Computed values

Q: What does PET-OMAD-S (machine-learned potential) give for Cd2ZnHgS2Se2 (R3m) (2 + 2 superlattice)?
A: The formation energy is -0.52 eV per atom.

Q: What does GGA-PBEsol give for FeCoPdNi (Pmmm, #47)?
A: The formation energy is -0.01 eV per atom.

Q: What does GGA-PBE give for BaAgBi (P6$_{3}$/mmc, #194)?
A: The formation energy is -0.68 eV per atom.

Task: estimate the PBE+D2 result for AlInGaP2As (Pmm2) (1 + 1 superlattice) (remark: doubtful: it includes the strain energy of another functional's geometry).
Answer: formation energy -0.30 eV per atom

Q: What does r²SCAN give for LiBiTiSnO$_{6}$ (R3, #146) (SL with (m, n) = (2, 2))?
A: The formation energy is -2.16 eV per atom.

Q: What does GGA-PBEsol give for MgCdZn$_{2}$O$_{4}$ (P-4m2, #115) (SL with (m, n) = (1, 1)) (remark: doubtful: it includes the strain energy of another functional's geometry)?
A: The formation energy is -1.62 eV per atom.

Q: What does GGA-PBE give for ScTaRuFe (P4mm) (remark: doubtful: it includes the strain energy of another functional's geometry)?
A: The formation energy is -0.39 eV per atom.

Task: estimate the WC result for TiVO$_{4}$ (Pnc2, #30) (remark: doubtful: it includes the strain energy of another functional's geometry).
Answer: formation energy -2.74 eV per atom

As measured, Lu2O3 (C-type, Ia-3) has a formation enthalpy of -1878 kJ/mol.
Q: What does MACE-MPA-0 (machine-learned potential) give for A-type Lu$_{2}$O$_{3}$?
A: The formation energy is -3.77 eV per atom.

Q: What does DFT-LDA give for LaPt2GeSi (P4/nmm) (remark: doubtful: it includes the strain energy of another functional's geometry)?
A: The formation energy is -1.06 eV per atom.

Q: What does PBE+D3(BJ) give for NbMoSe$_{4}$ (P-6m2, #187)?
A: The formation energy is -0.76 eV per atom.

Task: estimate the PET-OMAD-S (machine-learned potential) result for ordered Hf$_{2.5}$Ti$_{2.5}$Nb (Pm, #6) (SL with (m, n) = (1, 1)) (remark: doubtful: it relaxed to a cell whose proportions differ from the given one's by over 8%).
Answer: formation energy 0.07 eV per atom

Task: estimate the r²SCAN result for FePt$_{2}$Ni (Pmmm, #47) (remark: doubtful: it includes the strain energy of another functional's geometry).
Answer: formation energy -0.26 eV per atom

Task: estimate the r²SCAN result for PdAu (P-6m2, #187).
Answer: formation energy -0.04 eV per atom

Task: estimate the GGA-PBE result for Hf$_{2}$C (P4$_{2}$/mnm, #136).
Answer: formation energy -0.67 eV per atom

Q: What does GGA-PBE give for Cu$_{2}$AlInO$_{4}$ (P3m1, #156) (SL with (m, n) = (2, 2))?
A: The formation energy is -1.21 eV per atom.

Task: estimate the DFT-LDA result for α2-Ti$_{3}$Ga (remark: doubtful: it includes the strain energy of another functional's geometry).
Answer: formation energy -0.38 eV per atom

Q: What does DFT-LDA give for Li$_{2}$AgAuPd$_{2}$O$_{4}$ (Pmm2, #25) (SL with (m, n) = (1, 1)) (remark: doubtful: it includes the strain energy of another functional's geometry)?
A: The formation energy is -0.87 eV per atom.

Q: What does LAK give for Hf$_{3}$ZrSiCN$_{2}$ (Pm, #6) (SL with (m, n) = (1, 1)) (remark: doubtful: it includes the strain energy of another functional's geometry)?
A: The formation energy is -1.05 eV per atom.

Task: estimate the PET-OMat-S (machine-learned potential) result for Nb2W4IrPt (Pm).
Answer: formation energy -0.13 eV per atom

Q: What does PET-OMAD-S (machine-learned potential) give for TaNb3BiAsP2 (Pmm2) (1 + 1 superlattice)?
A: The formation energy is -0.58 eV per atom.

Q: What does GGA-PBEsol give for LuYO3 (P3m1) (remark: doubtful: it includes the strain energy of another functional's geometry)?
A: The formation energy is -3.69 eV per atom.

Measurements on ZrN (Fm-3m) find a formation enthalpy of -87 kcal/mol, or -1.89 eV/atom (298 K).
Q: What does PET-OMat-S (machine-learned potential) give for cubic ZrN?
A: The formation energy is -1.82 eV per atom.

Q: What does GGA-PBE give for Pb2MnSe2Te (P3m1) (remark: doubtful: it includes the strain energy of another functional's geometry)?
A: The formation energy is -0.36 eV per atom.

Q: What does GGA-PBEsol give for PdPtAu2 (P-6m2) (3 + 3 superlattice)?
A: The formation energy is 0.01 eV per atom.

Task: estimate the GGA-PBE result for KAgTa$_{2}$O$_{6}$ (P4/mmm, #123) (SL with (m, n) = (2, 2)).
Answer: formation energy -2.31 eV per atom

Q: What does GGA-PBE give for CuAu-I-type GaAs$_{0.5}$Sb$_{0.5}$?
A: The formation energy is -0.22 eV per atom.

As measured, TiN (Fm-3m) has a formation enthalpy of -80 kcal/mol (298 K).
Q: What does vdW-DF-C09 give for rock-salt TiN (Fm-3m) (remark: doubtful: it includes the strain energy of another functional's geometry)?
A: The formation energy is -2.25 eV per atom.

Q: What does PBE+D3 give for a sheet of Bi2Se3?
A: The formation energy is -0.34 eV per atom.

Task: estimate the vdW-DF-cx result for ordered NiSi$_{0.25}$Ge$_{0.75}$ (Pm, #6).
Answer: formation energy -0.33 eV per atom

Task: estimate the GGA-PBE result for ordered HgS$_{0.5}$Se$_{0.5}$ (P3m1, #156) (remark: doubtful: it includes the strain energy of another functional's geometry).
Answer: formation energy -0.15 eV per atom

Task: estimate the TPSS result for ordered PdGe$_{0.5}$Si$_{0.5}$ (Pmc2$_{1}$, #26).
Answer: formation energy -0.48 eV per atom